First-principles data

Task: estimate the GGA-PBEsol result for Ta substituting for Nb (4-fold site) in SrNb5O8 (P4/m) (1 in 10).
Answer: ΔE_sub -0.05 eV

Q: What does r²SCAN give for the (100) surface plane of ScNiAlN (P4/nmm) (film thickness 9.9 Å)?
A: The surface formation energy is 1.67 J/m^2.

Q: What does TPSS give for the (010) surface plane of OsBiSe (P2₁/c) (film thickness 9.6 Å) (remark: doubtful: it includes the strain energy of another functional's geometry)?
A: The surface formation energy is 0.94 J/m^2.

Task: estimate the HSE result for the (010) surface of PtAu5 (Cmmm) (17.9 Å film).
Answer: computed energy band gap 0.00 eV